[rev-vdW-DF2] CH3-terminated Si(111) (one CH3 per surface Si atom), band of the umbrella of CH3 bonded to Si (9 modes per cell), computational cell 1.2 nm² in area: intensity-weighted band center in the harmonic approximation = 1236 cm-1